Simulation summary

ordered PdGe0.5Si0.5 (#4), +3% biaxial strain in the (100) plane by PET-OMAD-S (machine-learned potential) → volume 15.0 Å³/atom
CoNi2Si6 (#139) by PET-OMAD-S (machine-learned potential) → volume 12.8 Å³/atom
NiSi2 (Fm-3m), -1.5% uniaxial strain along [001] by r2SCAN → density of states within about 0.2 eV of the Fermi level 0.271 states/eV per atom, mean Fermi velocity 6.709 10⁵ m/s, energy relative to the unstrained cell 0.802 meV/atom, uniaxial stress, positive in tension -1.480 GPa
In2GaAlO6 (#8), -2% biaxial strain in the (001) plane by PBEsol → lattice constant a 11.89 Å, lattice constant b 3.064 Å, lattice constant c 6.481 Å, density 6.150 g/cm³, mean distance to the nearest neighbour 1.927 Å, shortest distance from In to its first shell of neighbours 1.978 Å
Sr6Ru2ZnO12 (#12) by PET-OMat-S (machine-learned potential) → volume 14.3 Å³/atom
InN (F-43m), -2.4% biaxial strain in the (001) plane by PBE0 → calculated smallest direct gap 1.031 eV [expt.: unstrained InN (zincblende, F-43m): band gap 0.61 eV (direct)]
NbPBr (#156) by PBE+D3(BJ) → density of states within about 0.2 eV of the Fermi level 0.873 states/eV per atom, mean Fermi velocity 2.978 10⁵ m/s
AgCu5Al2 (R-3m) by PET-OMAD-S (machine-learned potential) (remark: without LO-TO splitting) → highest zone-center phonon 275 cm-1
InSc3O6 (Cm) by SevenNet-0 (machine-learned potential) → bulk modulus 138 GPa
CoNi3 (Cmmm), +1% biaxial strain in the (001) plane by PBEsol → volume 10.5 Å³/atom
FeCoO4, nanosheet by rSCAN → magnetic moment 0.50 μB/atom
Cu2InAlO4 (#10), +1.5% uniaxial strain along [010] by mBJ → calculated smallest direct gap 1.418 eV